[r2SCAN] CdCa2O3 (space group P-3m1): modulus of rigidity (Hill average) = 66.29 GPa, aggregate Young's modulus Y (VRH) = 169.2 GPa, elastic stiffness c11 = 222.7 GPa, elastic stiffness c12 = 82.23 GPa, elastic stiffness c13 = 79.55 GPa
[PET-OMAD-S (machine-learned potential)] VMo3Hf2C6 (space group P3m1): modulus of rigidity (Hill average) = 148.2 GPa, aggregate Young's modulus Y (VRH) = 377.5 GPa, elastic stiffness c11 = 454.7 GPa, elastic stiffness c12 = 136.7 GPa, elastic stiffness c13 = 225.0 GPa, elastic stiffness c33 = 426.7 GPa
[PET-MAD-S 1.6 (machine-learned potential)] AlGa2N2P (space group Imm2): modulus of rigidity (Hill average) = 81.22 GPa, aggregate Young's modulus Y (VRH) = 204.4 GPa, Poisson's ratio from the Hill-averaged bulk and shear moduli = 0.259, Vickers hardness HV from an empirical formula = 12.26 GPa, polycrystalline longitudinal sound velocity = 7.394 km/s, polycrystalline transverse sound velocity = 4.220 km/s
[SevenNet-l3i5 (machine-learned potential)] ScTa3Zr2 (space group P-62m): modulus of rigidity (Hill average) = 23.62 GPa, aggregate Young's modulus Y (VRH) = 67.00 GPa, elastic stiffness c11 = 163.8 GPa, elastic stiffness c12 = 119.3 GPa, elastic stiffness c13 = 124.0 GPa, elastic stiffness c33 = 170.9 GPa
[PET-OMAD-S (machine-learned potential)] K2Te5 (space group C2/m): modulus of rigidity (Hill average) = 8.88 GPa, aggregate Young's modulus Y (VRH) = 23.13 GPa, Poisson's ratio from the Hill-averaged bulk and shear moduli = 0.302, polycrystalline longitudinal sound velocity = 2.567 km/s, polycrystalline transverse sound velocity = 1.366 km/s, θD from elastic constants = 138.0 K
[PET-OMat-S+D3(BJ) (machine-learned potential)] PdSrCl4 (space group I4/mcm): modulus of rigidity (Hill average) = 13.48 GPa, aggregate Young's modulus Y (VRH) = 36.22 GPa, elastic stiffness c11 = 50.28 GPa, elastic stiffness c12 = 31.08 GPa, elastic stiffness c13 = 30.14 GPa, elastic stiffness c33 = 65.80 GPa
[PET-OMAD-S (machine-learned potential)] Ba4As2HBr (space group R-3m): modulus of rigidity (Hill average) = 13.72 GPa, aggregate Young's modulus Y (VRH) = 34.35 GPa, elastic stiffness c11 = 43.86 GPa, elastic stiffness c12 = 16.87 GPa, elastic stiffness c13 = 15.59 GPa, elastic stiffness c33 = 28.76 GPa
[PET-OMAD-S (machine-learned potential)] AgHg2AlSe4 (space group I-42m): modulus of rigidity (Hill average) = 15.95 GPa, aggregate Young's modulus Y (VRH) = 43.56 GPa, elastic stiffness c11 = 68.10 GPa, elastic stiffness c12 = 48.74 GPa, elastic stiffness c13 = 47.65 GPa, elastic stiffness c33 = 63.33 GPa
[PET-OMAD-S (machine-learned potential)] SnAlPd (space group F-43m): modulus of rigidity (Hill average) = 32.62 GPa, aggregate Young's modulus Y (VRH) = 88.03 GPa, ω_max(Γ) of the simulation cell = 245.7 cm^-1, alloy formation enthalpy from the Fm-3m parent compounds PdAl2 and PdSn2 = -9.735 meV atom⁻¹, Poisson's ratio from the Hill-averaged bulk and shear moduli = 0.349, polycrystalline longitudinal sound velocity = 4.414 km/s
[PET-OMat-S (machine-learned potential)] Rh3Sc2Ca (space group P4/mmm): modulus of rigidity (Hill average) = 46.22 GPa, aggregate Young's modulus Y (VRH) = 120.3 GPa, elastic stiffness c11 = 174.0 GPa, elastic stiffness c12 = 68.19 GPa, elastic stiffness c13 = 63.72 GPa, elastic stiffness c33 = 168.4 GPa
[PET-OMat-S (machine-learned potential)] NiRhZn4 (space group I4/mmm): modulus of rigidity (Hill average) = 45.43 GPa, aggregate Young's modulus Y (VRH) = 118.3 GPa, Poisson's ratio from the Hill-averaged bulk and shear moduli = 0.302
[PBEsol] Lu2CN2O2 (space group P6_3/mmc): modulus of rigidity (Hill average) = 30.43 GPa, aggregate Young's modulus Y (VRH) = 85.06 GPa, elastic stiffness c11 = 199.9 GPa, elastic stiffness c12 = 101.1 GPa, elastic stiffness c13 = 96.47 GPa
[PBEsol] ZnCdMgO3 (space group P3m1): modulus of rigidity (Hill average) = 28.03 GPa, aggregate Young's modulus Y (VRH) = 77.97 GPa, elastic stiffness c11 = 162.6 GPa, elastic stiffness c12 = 90.31 GPa, elastic stiffness c13 = 88.08 GPa
[PET-OMAD-S (machine-learned potential)] indium arsenate (InAsO4) (space group I4_1/amd): modulus of rigidity (Hill average) = 54.21 GPa, aggregate Young's modulus Y (VRH) = 143.7 GPa, elastic stiffness c11 = 207.8 GPa, elastic stiffness c12 = 51.89 GPa, elastic stiffness c13 = 112.5 GPa, elastic stiffness c33 = 333.9 GPa
[SevenNet-l3i5 (machine-learned potential)] SnGaSb (space group P-3m1): modulus of rigidity (Hill average) = 10.08 GPa, aggregate Young's modulus Y (VRH) = 27.23 GPa, elastic stiffness c11 = 48.46 GPa, elastic stiffness c12 = 21.27 GPa, elastic stiffness c13 = 22.89 GPa, elastic stiffness c33 = 43.00 GPa
[PET-OMAD-S (machine-learned potential)] Pd2AlSn3 (space group Pn-3m): modulus of rigidity (Hill average) = 23.49 GPa, aggregate Young's modulus Y (VRH) = 64.81 GPa, ω_max(Γ) of the simulation cell = 198.8 cm^-1, alloy formation enthalpy from the Fm-3m parent compounds PdAl2 and PdSn2 = 23.27 meV atom⁻¹, Poisson's ratio from the Hill-averaged bulk and shear moduli = 0.380, polycrystalline longitudinal sound velocity = 3.911 km/s
[PET-OMAD-S (machine-learned potential)] famatinite-type GaIn3As4: modulus of rigidity (Hill average) = 26.53 GPa, aggregate Young's modulus Y (VRH) = 68.61 GPa, elastic stiffness c11 = 78.43 GPa, elastic stiffness c12 = 44.06 GPa, elastic stiffness c13 = 43.53 GPa, elastic stiffness c33 = 77.78 GPa
[PET-OMat-S (machine-learned potential)] Ni3ZrSi2 (space group P6/mmm): modulus of rigidity (Hill average) = 80.29 GPa, aggregate Young's modulus Y (VRH) = 210.0 GPa, elastic stiffness c11 = 268.3 GPa, elastic stiffness c12 = 123.3 GPa, elastic stiffness c13 = 134.3 GPa, elastic stiffness c33 = 329.9 GPa
[SevenNet-0 (machine-learned potential)] V5Cr3 (space group R32): modulus of rigidity (Hill average) = 43.50 GPa, aggregate Young's modulus Y (VRH) = 123.7 GPa, ω_max(Γ) of the simulation cell = 274.6 cm^-1, ΔE_mix vs. Pm-3n Cr and Pm-3n V = -128.8 meV atom⁻¹, Poisson's ratio from the Hill-averaged bulk and shear moduli = 0.421, polycrystalline longitudinal sound velocity = 6.921 km/s
[PBEsol] RbGeSbBr6 (space group P312): modulus of rigidity (Hill average) = 3.91 GPa, aggregate Young's modulus Y (VRH) = 10.51 GPa, elastic stiffness c11 = 22.71 GPa, elastic stiffness c12 = 14.08 GPa, elastic stiffness c13 = 8.84 GPa
[EAM (force field)] CuCo2Zr2 (space group Immm): modulus of rigidity (Hill average) = 33.26 GPa, aggregate Young's modulus Y (VRH) = 92.40 GPa, Poisson's ratio from the Hill-averaged bulk and shear moduli = 0.389, polycrystalline longitudinal sound velocity = 4.816 km/s, polycrystalline transverse sound velocity = 2.053 km/s, θD from elastic constants = 278.2 K
[MACE-MPA-0 (machine-learned potential)] OsLiCsO4 (space group I-4): modulus of rigidity (Hill average) = 8.83 GPa, aggregate Young's modulus Y (VRH) = 23.55 GPa, elastic stiffness c11 = 43.87 GPa, elastic stiffness c12 = 7.10 GPa, elastic stiffness c13 = 17.97 GPa, elastic stiffness c33 = 38.45 GPa
[PET-OMat-S (machine-learned potential)] AlZr3C (space group Pm-3m): modulus of rigidity (Hill average) = 75.49 GPa, aggregate Young's modulus Y (VRH) = 190.1 GPa, elastic stiffness c11 = 244.2 GPa, elastic stiffness c12 = 75.20 GPa, elastic stiffness c44 = 70.01 GPa, Poisson's ratio from the Hill-averaged bulk and shear moduli = 0.259
[rVV10] ZrP2O6F2 (space group P-3m1): modulus of rigidity (Hill average) = 29.31 GPa, aggregate Young's modulus Y (VRH) = 69.88 GPa, elastic stiffness c11 = 162.6 GPa, elastic stiffness c12 = 54.61 GPa, elastic stiffness c13 = 18.53 GPa